1. Sr₂ScOsO₆ (C2/m): HSE06 formation energy -2.61 eV/atom